Computed values

Mo₂C (dimolybdenum carbide) (R-3m, #166), (11-20) slab, slab thickness = 10.4 Å
functional: hybrid DFT (HSE06)
remark: doubtful: it includes the strain energy of another functional's geometry
surface energy per unit area: 3.5 J m-2

CdK₂GeSe₄ (I-42m, #121), (1 0 0) slab, slab thickness = 7.9 Å
functional: r2SCAN+D3(BJ)
remark: doubtful: it includes the strain energy of another functional's geometry
surface energy per unit area: 0.4 J m-2

MoWNbTa (P4mm, #99), (1 1 0) slab, slab thickness = 9.0 Å
functional: DFT (PBEsol)
surface energy per unit area: 3.0 J m-2

SnZrO₄ (I-4m2, #119), (1 0 0) slab, slab thickness = 7.9 Å
functional: hybrid DFT (HSE06)
surface energy per unit area: 1.0 J m-2

CoNi4 (C2/m), (100) surface, 10.6 Å film
functional: MEAM (force field)
surface energy per unit area: 2.0 J m-2

SnPbSSe (Cm, #8), (0 1 0) slab, slab thickness = 12.6 Å
functional: PET-OMat-S (machine-learned potential)
surface energy per unit area: 0.2 J m-2

ZnNiY₂ (Fm-3m, #225), (1 1 0) slab, slab thickness = 9.7 Å
functional: SevenNet-l3i5 (machine-learned potential)
surface energy per unit area: 0.6 J m-2

AgAs₂ (P2₁/c, #14), (0 0 1) slab, slab thickness = 7.7 Å
functional: r2SCAN+D3(BJ)
surface energy per unit area: 1.0 J m-2

Ir₅VNb₄ (P4/mmm, #123), (1 1 0) slab, slab thickness = 6.0 Å
functional: rev-vdW-DF2
remark: doubtful: it includes the strain energy of another functional's geometry
surface energy per unit area: 3.1 J m-2

CaRbBrI₂ (P2₁/m, #11), (0 1 0) slab, slab thickness = 4.6 Å
functional: PBEsol+D3(BJ)
remark: doubtful: it includes the strain energy of another functional's geometry
surface energy per unit area: 0.3 J m-2

HfMnAu4 (P4/mmm), (101) surface, 9.6 Å film
functional: BLYP
remark: doubtful: it includes the strain energy of another functional's geometry
surface energy per unit area: 1.2 J m-2

L12 TaIr3 (Pm-3m), (311) surface, 4.7 Å film
functional: DFT (LDA)
remark: doubtful: it includes the strain energy of another functional's geometry
surface energy per unit area: 4.0 J m-2

D024 Pt₃Ti (P6₃/mmc, #194), (0001) slab, slab thickness = 6.7 Å
functional: DFT (PBEsol)
surface energy per unit area: 2.1 J m-2

Au₅Ba (P6/mmm, #191), (10-10) slab, slab thickness = 4.0 Å
functional: r2SCAN+rVV10
remark: doubtful: it includes the strain energy of another functional's geometry
surface energy per unit area: 1.2 J m-2

Ni₃Pd₃Ge₂Si (P-62m, #189), (10-10) slab, slab thickness = 21.5 Å
functional: SevenNet-0 (machine-learned potential)
surface energy per unit area: 1.2 J m-2

TeO₂ (tellurium dioxide) (Fdd2, #43), (1 0 0) slab, slab thickness = 9.7 Å
functional: DFT (PBEsol)
surface energy per unit area: 0.7 J m-2